Calculations on MgCdZnS3 (magnesium cadmium zinc sulfide) (P3m1) with r²SCAN+D3(BJ) yield a direction-averaged hole mass m_h (harmonic mean) of 0.573 m_0.
Calculations on Cu4ICl3 (P-43m) with r2SCAN yield a direction-averaged hole mass m_h (harmonic mean) of 0.850 m_0.